DFT results

Calculations on the (010) surface of Pb5CdSe6 (space group C2/m) (12.8 Å film) with BLYP yield an electron affinity of 3.3 eV.
Calculations on a (010)-oriented HfZr₂Cr₂N₅ surface (space group C2/m) (8.9-Å-thick slab) with HSE06 hybrid DFT yield an E_vac − E_F of 2.4 eV.
With HSE06 hybrid DFT, we obtain for a Rh atom occupying a Ti lattice site in ramsdellite titanium(IV) oxide (space group Pnma) (on 1 of 8 sublattice sites) (remark: doubtful) a calculated widest DOS gap near the Fermi level E_F of 1.835 eV. In the lab, undoped TiO2 (anatase, I41/amd) shows a band gap of 3.2 eV.
With DFT (PBEsol), we obtain for a neutral Ti vacancy in ZrTiGe2Te2 (space group P4mm) (24-atom cell) an average outward displacement of the defect's nearest neighbors of -0.011 angstrom and a maximum host-atom displacement of 0.088 angstrom.
With DFT (PBEsol), we obtain for a (112̄0)-oriented NiCuSb₂ surface (space group P3̄m1) (4.0-Å-thick slab) a surface energy σ of 0.9 J/m2.
With MACE-MPA-0 (machine-learned potential), we obtain for Ni₄Zn₃Ge (space group I4/mmm) a bulk modulus B_0 of 146 GPa.
With r2SCAN+SOC, we obtain for a Pb atom occupying an In lattice site (10-fold site) in NiIn₅ (space group I4/mcm) (on 1 of 20 sublattice sites) a substitution energy E_sub of 0.6 eV.
Calculations on a (100)-oriented In₂GaAs₃ surface (space group Cmc2₁) (12.3-Å-thick slab) with DFT (PBEsol) yield a surface energy σ of 0.5 J/m2.
Calculations on the (001) surface of TlZnCl3 (space group C2/m) (14.6 Å film) with vdW-DF3-opt1 (remark: doubtful: it includes the strain energy of another functional's geometry) yield a surface energy σ of 0.1 J/m2.
With HISS+SOC, we obtain for a (100)-oriented surface of BaZnO₂ (barium zinc oxide) (space group Pnma) (6.0-Å-thick slab) an ionization energy of 4.5 eV.
Calculations on a Sc atom occupying a Zr lattice site in ZrCuGe (space group Pnma) (on 1 of 8 sublattice sites) with DFT-LDA yield a density of states within about 0.4 eV of the Fermi energy of 0.453 states/eV per atom.
With SevenNet-l3i5+D3(BJ) (machine-learned potential), we obtain for a Cu atom occupying an Al lattice site in AlSb (aluminium antimonide) (on 1 of 27 sublattice sites) a substitution energy E_sub of 0.5 eV.
Calculations on a Zr atom occupying a Co lattice site in C15 NbCo₂ (25% Zr doping) with r2SCAN+SOC yield a density of states within about 0.4 eV of the Fermi energy of 1.161 states/eV per atom.
Calculations on a (001)-oriented YRh₂Zn₄ surface (space group P4₂/mnm) (10.3-Å-thick slab) with DFT (PBEsol) yield a density of states within about 0.2 eV of the Fermi energy of 0.455 states/eV per atom.
Calculations on a neutral W-on-Te antisite (site 1 of 3) in W₂SeTe₃ (space group P3̄m1) (supercell of 48 atoms) with mBEEF (remark: doubtful) yield a total spin moment per cell of 0.147 μ_B and a highest spin magnetic moment among all atomic sites of 0.030 μ_B.
Calculations on a N atom occupying an O lattice site (site 2 of 2) in Fe₂TeO₆ (iron(III) tellurate) (space group P4₂/mnm) (4.17% N doping) with r2SCAN meta-GGA yield a density of states within about 0.4 eV of the Fermi energy of 0.097 states/eV per atom, a spin polarization near the Fermi level of 14.74 %, a total spin moment per cell of 39 μ_B and a highest spin magnetic moment among all atomic sites of 4.169 μ_B.
With rVV10, we obtain for a neutral vacancy on the Te sublattice (site 3 of 4) in Sn₃Ge₃Se₂Te₄ (space group P1) (24-atom cell, chemical potentials of the pure elements) an energy of formation of 2.2 eV.
Calculations on a neutral Ge vacancy in Ti5Ge3O (space group P63/mcm) (36-atom cell, from the pure elements) with r2SCAN meta-GGA yield an energy of formation of 3.4 eV.
With r2SCAN meta-GGA, we obtain for Pd substituting for Ag (14-fold site) in LaAg8Cu4 (space group C2/m) (1 in 16) a density of states within about 0.4 eV of the Fermi energy of 0.332 states/eV per atom.
With HSE06 hybrid DFT, we obtain for the neutral H interstitial in orthorhombic Cu₂MnGeS₄ (32-atom cell, chemical potentials of the pure elements) (remark: doubtful: it includes the strain energy of another functional's geometry) an energy of formation of 1.3 eV.
Calculations on an As atom occupying an Al lattice site in tetragonal Pt₃Al (space group P4/mbm) (on 1 of 8 sublattice sites) with r2SCAN meta-GGA yield a substitution energy E_sub of 2.6 eV.
With MS-B86bl, we obtain for a (110)-oriented AuCuIn surface (space group I4mm) (9.6-Å-thick slab) (remark: doubtful) an E_vac − E_F of 4.4 eV.
Calculations on In₂SiS (space group P4̄m2) with AFQMC yield an atomization energy per atom of 3.454 eV/atom.
Calculations on CdAtCl (space group C2) with HISS+SOC yield an effective mass of electrons of 0.29 m₀.
Calculations on a neutral vacancy on the Cu sublattice (10-fold site) in Ca₂LaCu₄Ga₂ (space group C2/m) (27-atom cell, chemical potentials of the pure elements) with DFT (PBEsol) yield an energy of formation of 0.6 eV.
With r2SCAN meta-GGA, we obtain for Fe₅B₂ (space group Cmmm) a ΔH_f of -0.2 eV/atom.
Calculations on Ti₈In₂C₃N₃ (space group P3̄m1) with DFT (PBEsol) yield a density of states within about 0.4 eV of the Fermi energy of 0.339 states/eV per atom.
Calculations on an Al atom occupying a Si lattice site (site 1 of 6) in SnSi₆C₄Ge₃ (space group P1) (on 1 of 18 sublattice sites) with DFT-LDA yield a density of states within about 0.4 eV of the Fermi energy of 0.116 states/eV per atom.
Calculations on a (010)-oriented wurtzite-stannite copper cadmium germanium selenide surface (13.7-Å-thick slab) with DFT (PBEsol) yield a surface energy σ of 0.5 J/m2.
With HSE06 hybrid DFT, we obtain for a neutral vacancy on the N sublattice (site 5 of 8) in InAl₇N₈ (space group Pm) (supercell of 32 atoms) a calculated widest DOS gap near the Fermi level E_F of 2.610 eV and a calculated occupied-unoccupied gap of 0.000 eV.
With r2SCAN meta-GGA, we obtain for Y₆CoBi₂ (space group P6̄2m) a mean atomic volume of 28 Å3/atom.
With MS-B86bl, we obtain for Se substituting for S (site 1 of 3) in a sheet of FeNb2S6 (1 in 18) (remark: doubtful) an E_vac − E_F of 5.5 eV.